First-principles data

[transition-state theory on RPBE//r²SCAN+rVV10] Si(100)-(2×1), with one NH2 and one H on each dimer, and every NH2 on the same side of the row, reaction N-H* + ZrCl4 → N-ZrCl3* + HCl (first ligand exchange), 1.18 nm² cell (remark: r2SCAN+rVV10 missed its lab check on barriers; a higher saddle may lie on the way; the products lie above the transition state): log10 of the barrier-crossing rate in s⁻¹ per vacant site from the gas phase at 400 °C and 1 Torr = -4.4, decadic logarithm of the unimolecular rate constant (s⁻¹) for reaction of the adsorbed complex at 100 °C = 3.0, decadic logarithm of the unimolecular rate constant (s⁻¹) for reaction of the adsorbed complex at 200 °C = 5.0, decadic logarithm of the unimolecular rate constant (s⁻¹) for reaction of the adsorbed complex at 300 °C = 6.2, decadic logarithm of the unimolecular rate constant (s⁻¹) for reaction of the adsorbed complex at 400 °C = 7.1
[transition-state theory on r²SCAN+rVV10] amorphous SiO2 with a surface OH concentration of 4.1 per nm², reaction O-Si(OEt)3* + H2O → O-Si(OH)(OEt)2* + EtOH (co-reactant's ligand exchange; following O-H* + Si(OEt)4 → O-Si(OEt)3* + EtOH; the grafted Si is bonded to one O of the surface), 1.45 nm² supercell (remark: this method missed its lab check on barriers; a higher saddle may lie on the way; a lower path may exist; one patch of a glass that a learned potential made): log10 r (r in s⁻¹ per free site), from the gas phase at 1 Torr and 100 °C = -5.8, log10 r (r in s⁻¹ per free site), from the gas phase at 1 Torr and 200 °C = -4.3, log10 r (r in s⁻¹ per free site), from the gas phase at 1 Torr and 300 °C = -3.4, log10 r (r in s⁻¹ per free site), from the gas phase at 1 Torr and 400 °C = -2.7, log k (base 10, s⁻¹) referenced to the adsorbed state, T = 100 °C = -1.8, log k (base 10, s⁻¹) referenced to the adsorbed state, T = 200 °C = 0.9